* Al$_2$BaSe$_2$Te$_2$ in #66, -2% [100] uniaxial strain: r2SCAN static dielectric constant κ 9.6